According to r2SCAN-D4/SMD//B3LYP-D4, the aqueous acid hydrolysis with H3O⁺ of the Ti–O bond of Ti(OSiH3)2(OH)–OSiH3 (cluster model of Ti silicate) (3 additional explicit water molecules, 1 M etchant, hydrolysis) (remark: this method missed its lab check; includes the metal's uptake of water; the metal may hold too few waters; forms with a further bridge, which can be much lower, were left out) has a Gibbs energy of the reactant complex relative to the separated reactants (25 °C) of -1.8 kJ/mol, a Gibbs energy of the transition state relative to the separated reactants (Ti-O breaks, 25 °C) of 53.1 kJ/mol and a Gibbs energy of the product complex relative to the separated reactants (25 °C) of 30.3 kJ/mol.